GFN1-xTB (tight binding) gives AlGa3N4 (Cm) (ε_biax = +2% in the (001) plane) a V/N of 13.1 Å3/atom.